With r2SCAN meta-GGA, we obtain for Mg1 Pt14 Ti1 (P4/mmm) a bare Drude plasma energy of 4.58 eV, an unscreened plasma energy (minimum over polarisation directions) of 4.04 eV, a negative of the ratio of the real to the imaginary part of the permittivity at 633 nm of 0.51, a solar-weighted absorptance of an optically thick sample of 27 %, a visible light transmission (VLT) through a 10 nm film of 13 % and a spectral width of the hyperbolic regime of 0.00 eV.
With r2SCAN meta-GGA, we obtain for Au1 Hf2 N1 V1 (P4/mmm) a ΔH_f of -1.02 eV atom⁻¹.